Computed values

Task: estimate the HISS result for Ba3SiO5 (I4/mcm).
Answer: calculated largest gap near E_F 5.673 eV and calculated HOMO-LUMO gap 5.673 eV